crystal  space group  functional  result
Ag2GeWO6  R3  r2SCAN meta-GGA  mass density 7.44 g/cm³; E_hull (compound itself excluded from the hull) 65 meV atom⁻¹; E_coh 4.93 eV/atom
YTe  Pm-3m  DFT (PBEsol)  mass density 6.93 g/cm³; electronic DOS g(EF) 0.84 per eV per atom
Be2PtSe3  Cc  r2SCAN meta-GGA  mass density 6.70 g/cm³; E_hull (compound itself excluded from the hull) 270 meV atom⁻¹; E_coh 3.97 eV/atom; electronic DOS g(EF) 0.17 per eV per atom
LuRuH3  Pm-3m  r2SCAN meta-GGA  mass density 10.05 g/cm³; E_hull (compound itself excluded from the hull) 96 meV atom⁻¹; E_coh 3.98 eV/atom; electronic DOS g(EF) 0.30 per eV per atom